r²SCAN predicts that a Ga atom (bonded to 4 O; 3.12 Å from the defect) at interstitial H (charge -1; as a hydroxyl; nearest metals Ga at 2.4 Å, Ga at 2.6 Å, Ga at 2.9 Å, Zn at 3.0 Å and Ga at 3.1 Å) in gallium zinc oxide (amorphous, 2 Ga per 1 Zn) (remark: such values missed their lab check; a learned potential made the glass; metals trap two of the electrons; the sign means little, as η is near 1) has a quadrupole coupling C_Q of ⁷¹Ga of 15.7 MHz and a field-gradient asymmetry η of 0.91.
harmonic transition-state theory on optB88-vdW//rev-vdW-DF2 predicts that the reaction Ru(cod)(CO)3* → Ru(cod)(CO)2* + CO* on Ru(0001) precovered with 7.5 NH per nm² (1.59 nm² cell, cod: 1,5-cyclooctadiene) (remark: the same calculation in rev-vdW-DF2 missed its lab check on clean surfaces' barriers; the layer has a lower arrangement that the search missed; may be too fast, as any rise to the separated fragments isn't counted) has a log10 of the reaction probability per collision from the gas (300 °C, if the layer doesn't block it) of 0.0.